Calculated properties

Zr₂MnIr₂NiAl₂ in P4̄m2; PET-OMat-S (machine-learned potential); lowest optical phonon at the zone centre (negative if imaginary) 93.67 cm⁻¹